{"formula": "SrPt4Ge12", "sg": "Im-3", "xc": "DFT-r2SCAN", "G [GPa]": 15.8, "Young's modulus [GPa]": 45.4, "Poisson coefficient": 0.43, "density ρ [g/cm³]": 8.83, "bulk modulus (K) [GPa]": 111, "A^U": 3.0}